Calculated properties

O interstitial in amorphous InGaZnO4 (site with a peroxide configuration at q = 0, one O bonded to two Ga (1.95, 2.16 Å), the other to Zn (1.99 Å) and Ga (2.03 Å)) was studied in HSE06 (relaxed in HSE06) (remark: a learned potential made the glass; not checked against measurements, and a related check on crystals missed; one site in one model; includes a lasting rearrangement of the glass), where its effective U parameter (correlation energy) equals -1.44 eV. A surface O atom (bonded to H and Si, and to Hf of the adsorbate; level with the adsorbate-free surface's top heavy atom) beside the adsorbed product of the step O-HfBr3* + NH3 → O-HfBr2(NH2)* + HBr (earlier: HfBr4 binds at O-H and loses Br as HBr) on α-cristobalite SiO2 (101) with silanol number αOH = 4.9 nm⁻² (single silanols) (coverage 0.61 × 10¹⁴ cm⁻²) was studied in HSE06 ΔSCF on r²SCAN+rVV10 geometries (remark: its lab check passed, but had no case like this; the product may have lower forms), where its O 1s XPS peak position on a binding-energy scale zeroed at the adsorbate-free surface's vacuum level and calibrated with one measured line equals 539.53 eV and its ΔEB(O 1s) relative to the substrate line equals 1.58 eV.